Computed values

Q: What does r²SCAN with half a core hole give for an O atom (neighbours Zn at 1.93 Å (which has 4 O), In at 2.06 Å (6 O), In at 2.12 Å (5 O)) in a-InGaZnO4 (pristine, quenched model 2, 1 eV broadening, energies calibrated against the measured ZnO peak) (remark: such values missed their lab check; a learned potential made the glass)?
A: The onset of the O K-edge absorption (where the cross-section reaches 0.25 Mb) is 531.08 eV, the centroid of the O K-edge absorption (over 528 to 548 eV) is 538.46 eV, the peak energy of the O K-edge absorption (1st of 3 peaks) is 533.9 eV, the peak energy of the O K-edge absorption (2nd of 3 peaks) is 537.9 eV and the peak energy of the O K-edge absorption (3rd of 3 peaks) is 546.3 eV.